Calculated properties

Tl2SeCl4Br2 in I4/mmm, -3% biaxial strain in the (001) plane | DFT-HSE06 | electron effective mass: 0.54 m0